DFT results

Task: estimate the GGA-PBEsol result for Ho2ZnTiO6 (space group P21/m).
Answer: volume 11 Å³/atom